CsAuSeS (P2/m), 4 + 4 superlattice by HSE => average distance between S and its 2 nearest neighbours 2.378 angstrom, average distance between Se and its 2 nearest neighbours 2.469 angstrom